Simulation summary

At the r2SCAN+rVV10 level, the reaction Si-O + H2S → Si-SH + H-O of one molecule with one Si-O bond in organosilicate glass (SiCOH) with CH2 as a quarter of its bridges (modelled as Si32C16O48H32) (at one 1.62 Å bond picked as typical, with the attacked Si bonded to 4 O, and the leaving O to 2 Si at an angle of 136° to the bond) (remark: the glass is a bond-switching model; leaves out any barrier to the bond's final parting) shows a ZPE of the transition state minus that of the free gas and the empty glass of 0.11 eV.
According to r2SCAN+rVV10, the etch step (*N)2(*NH)Si(OH) + HCl(g) → (*N)2(*NH)SiCl + H2O(g) (HCl replacing OH) on β-Si3N4(0001) surface with 6.0 NH2 groups and 6.0 NH groups per nm² (1.50 nm² supercell) has a ZPE correction to ETS (referenced to the separated reactants) of 0.11 eV and a ΔZPE of reaction (isolated reactants to isolated products) of 0.02 eV.
According to r2SCAN+rVV10, the reaction Al-N + NH3 → Al-NH2 + H-N of one molecule with one Al-N bond in amorphous-phase Al3O3N (one typical bond, r(Al–N) = 1.92 Å, CN(attacked Al) = 2 O + 2 N, CN(leaving N) = 4 Al, θ at N = 100°, 101°, 113° relative to the bond) (remark: a learned potential made the glass; other bonds change too; rough, as the saddle's unstable mode wasn't resolved; includes a lasting rearrangement of the glass) has a ZPE of the transition state minus that of the free gas and the empty glass of 0.06 eV.